Within r2SCAN+rVV10, the reaction MeSH → SMe* + H* (by S-H scission; MeSH = methanethiol) on a-HfO2 with a surface OH coverage of 6.7 per nm² (supercell area of 1.19 nm²) (remark: one patch of a glass that a learned potential made; other bonds change too) is found to have a Bader charge of the reacting Hf atom at the transition state of 2.67 e, a Bader charge of the reacting O atom at the transition state of -1.27 e, a Bader charge of the reacting S atom at the transition state of -0.46 e and a Bader charge of the reacting H atom at the transition state of 0.42 e.